DFT results

DFT (PBEsol) predicts that Pt₅Ga (space group P6̄2m) has an enthalpy of formation of -0.2 eV/atom.
PET-OMat-S (machine-learned potential) gives MgZnCl2 (space group C2/m) a V/N of 30 Å³/atom.
QSGW predicts that 1T-platinum disulfide (space group P3̄m1) (at 1.5 gigapascals) has a calculated minimum vertical band gap of 1.365 eV.
r2SCAN meta-GGA gives Zn₂OSe (space group I4̄2d) a V/N of 16 Å³/atom.
PET-MAD-S 1.6 (machine-learned potential) gives Ta₅Pt (space group Cmmm) a Hill-averaged shear modulus GH of 57.27 GPa, an aggregate Young's modulus Y (VRH) of 154.3 GPa, a Voigt-Reuss-Hill Poisson ratio ν_VRH of 0.347, an isotropic aggregate VP of 3.739 km s⁻¹, a S-wave velocity of the polycrystalline material of 1.810 km s⁻¹ and a Debye temperature derived from elastic moduli of 233.7 K.
MACE-MPA-0 (machine-learned potential) gives HfZrSiGeO₈ (space group I4̄m2) an enthalpy of formation of -3.0 eV/atom.
TM predicts that NaSc₂BiO₆ (space group R3) (remark: doubtful) has a hole conductivity effective mass (directional harmonic mean) of 7.846 mₑ.
DFT (PBEsol) gives BaSr3Ni4Si4 (space group I4mm) a V/N of 23 Å³/atom.